Within LDA, a slab model of the (001) surface of WNiSi (film thickness ~10 Å, plane indexed on the ordered lattice) is found to have a DOS near EF (about ±0.2 eV) of 0.606 states/eV per atom.

Within HISS, an YScInN3(010) slab (space group Pmmn, no. 59) (thickness t = 7.1 Å) is found to have a theoretical minimum direct band gap of 3.078 eV.

A substitutional gold impurity at the scandium site (Au_Sc) (8-fold site) in Sc5Ge3 (space group P63/mcm, no. 193) (1 of 20 replaced) was studied in r²SCAN+SOC (remark: doubtful: it includes the strain energy of another functional's geometry), where its substitutional energy equals 1.60 eV.

an Au6In3Sb2(001) slab (space group P21/c, no. 14) (thickness t = 9.8 Å) was studied in HSE06, where its theoretical electronic band gap equals 0.00 eV.

Within HSE06, a neutral carbon interstitial (C_i) in Ru2CoAl3 (space group P4/nmm, no. 129) (24-atom simulation cell, with respect to the elemental phases) (remark: doubtful: it includes the strain energy of another functional's geometry) is found to have an E_f of 1.40 eV.

A neutral H interstitial in Cd3Zn5Se8 (space group Pmm2) (32-atom cell) was studied in GGA-PBEsol (remark: doubtful: the moment doesn't fit the electron count, so bands are partly filled on this k-mesh), where its theoretical energy gap between occupied and unoccupied states equals 0.000 eV.

Within r²SCAN+D3(BJ)-ATM, the neutral selenium self-interstitial (Se_i) in Cu3AsSe4 (space group Pmn21, no. 31) (32-atom simulation cell, with respect to the elemental phases) (remark: doubtful: it includes the strain energy of another functional's geometry) is found to have an E_f of 1.52 eV.

a MnRh2Ga(110) slab (space group Fm-3m, no. 225) (thickness t = 10.6 Å) was studied in GGA-PBEsol, where its DOS near EF (about ±0.2 eV) equals 0.835 states/eV per atom, its near-EF spin polarization equals 48.02 % and its maximum site-projected spin moment equals 3.791 Bohr magnetons.